r2SCAN gives CuAsOSe [P21] a shear modulus μ of 15.9 GPa, a modulus of elasticity in tension of 39.2 GPa, a negative ratio of transverse to axial strain of 0.23, a crystal density of 5.20 g cm⁻³, a bulk modulus of elasticity of 22.0 GPa and a universal anisotropy index A^U of 1.7.
r2SCAN gives Na2BaMg(PO4)2 [P-3] a shear modulus μ of 51.7 GPa, a modulus of elasticity in tension of 130 GPa, a negative ratio of transverse to axial strain of 0.25, a crystal density of 3.90 g cm⁻³, a bulk modulus of elasticity of 86.8 GPa and a universal anisotropy index A^U of 0.08.
r2SCAN predicts that Ca2GaGe2 [P4/mbm] has a shear modulus μ of 35.0 GPa, a modulus of elasticity in tension of 85.8 GPa, a negative ratio of transverse to axial strain of 0.23, a crystal density of 4.36 g cm⁻³, a bulk modulus of elasticity of 52.1 GPa and a universal anisotropy index A^U of 1.5.
r²SCAN+rVV10 gives Cu2PS5 [P1] a shear modulus μ of 18.1 GPa, a modulus of elasticity in tension of 45.6 GPa, a negative ratio of transverse to axial strain of 0.26, a crystal density of 3.28 g cm⁻³, a bulk modulus of elasticity of 28.1 GPa and a universal anisotropy index A^U of 1.9.
r2SCAN predicts that MgPt2Ga [P4/mmm] has a shear modulus μ of 74.4 GPa, a modulus of elasticity in tension of 195 GPa, a negative ratio of transverse to axial strain of 0.31, a crystal density of 13.5 g cm⁻³, a bulk modulus of elasticity of 171 GPa and a universal anisotropy index A^U of 0.44.
r2SCAN gives TiVSi [Pnma] a shear modulus μ of 101 GPa, a modulus of elasticity in tension of 254 GPa, a negative ratio of transverse to axial strain of 0.25, a crystal density of 4.91 g cm⁻³, a bulk modulus of elasticity of 171 GPa and a universal anisotropy index A^U of 0.68.
r2SCAN gives Ru2TaSn [I4/mmm] a shear modulus μ of 107 GPa, a modulus of elasticity in tension of 280 GPa, a negative ratio of transverse to axial strain of 0.31, a crystal density of 13 g cm⁻³, a bulk modulus of elasticity of 245 GPa and a universal anisotropy index A^U of 0.25.
r2SCAN predicts that Mg3HfAu4 [P4/mmm] has a shear modulus μ of 36.3 GPa, a modulus of elasticity in tension of 97.1 GPa, a negative ratio of transverse to axial strain of 0.34, a crystal density of 12 g cm⁻³, a bulk modulus of elasticity of 101 GPa and a universal anisotropy index A^U of 2.0.
r2SCAN predicts that AgAu2Zn [P4/mmm] has a shear modulus μ of 23.9 GPa, a modulus of elasticity in tension of 67.4 GPa, a negative ratio of transverse to axial strain of 0.41, a crystal density of 14.3 g cm⁻³, a bulk modulus of elasticity of 130 GPa and a universal anisotropy index A^U of 3.9.
r²SCAN+rVV10 gives Cs2(N3)Br [P4/mbm] a shear modulus μ of 10.1 GPa, a modulus of elasticity in tension of 25.8 GPa, a negative ratio of transverse to axial strain of 0.28, a crystal density of 4.02 g cm⁻³, a bulk modulus of elasticity of 19.4 GPa and a universal anisotropy index A^U of 0.03.
r2SCAN gives ordered Ba0.5Ca1.5Au [C2/m] a shear modulus μ of 9.9 GPa, a modulus of elasticity in tension of 26.1 GPa, a negative ratio of transverse to axial strain of 0.31, a crystal density of 5.32 g cm⁻³, a bulk modulus of elasticity of 22.2 GPa and a universal anisotropy index A^U of 1.0.
r2SCAN predicts that MgCuGa5 [P4/mmm] has a shear modulus μ of 9.2 GPa, a modulus of elasticity in tension of 26.3 GPa, a negative ratio of transverse to axial strain of 0.44, a crystal density of 6.07 g cm⁻³, a bulk modulus of elasticity of 69.1 GPa and a universal anisotropy index A^U of 3.5.
r2SCAN predicts that CrMn [Pm-3m] has a shear modulus μ of 60.8 GPa, a modulus of elasticity in tension of 147 GPa, a negative ratio of transverse to axial strain of 0.21, a crystal density of 6.30 g cm⁻³, a bulk modulus of elasticity of 84.2 GPa and a universal anisotropy index A^U of 1.4.
r²SCAN+rVV10 gives AgZnInSe3 [Cm] a shear modulus μ of 17.0 GPa, a modulus of elasticity in tension of 46.4 GPa, a negative ratio of transverse to axial strain of 0.37, a crystal density of 5.64 g cm⁻³, a bulk modulus of elasticity of 58.0 GPa and a universal anisotropy index A^U of 1.1.
r2SCAN predicts that NbPt6Ga [P4/mmm] has a shear modulus μ of 89.4 GPa, a modulus of elasticity in tension of 240 GPa, a negative ratio of transverse to axial strain of 0.34, a crystal density of 18 g cm⁻³, a bulk modulus of elasticity of 249 GPa and a universal anisotropy index A^U of 0.23.
r2SCAN predicts that VRuB3 [Cmcm] has a shear modulus μ of 174 GPa, a modulus of elasticity in tension of 438 GPa, a negative ratio of transverse to axial strain of 0.26, a crystal density of 7.13 g cm⁻³, a bulk modulus of elasticity of 306 GPa and a universal anisotropy index A^U of 0.25.